According to PBEsol, Cs₂CoS₂F in P3̄m1 has a bulk modulus B_0 of 57 GPa.
At the r2SCAN level, Al₅Zn in P6̄m2 shows a volume per atom of 15.8 Å^3/atom.